TiVSi$_4$ (space group F222, no. 22) | LDA | density of states within about 0.2 eV of the Fermi level: 0.323 states/eV per atom
InSc$_4$N$_5$ (space group I4/m, no. 87) | PBEsol | theoretical band gap: 0.92 eV